## alpha-NaOH (space group Cmcm), +4.5% biaxial strain in the (001) plane, other dimensions held
r2SCAN meta-GGA results
remark: doubtful
min. Na–1NN distance: 2.281 angstrom

## NaMnO2 (space group P2/c)
GGA-PBEsol results
min. Na–1NN distance: 2.326 angstrom
distance from Na to its farthest first-shell neighbor: 2.409 angstrom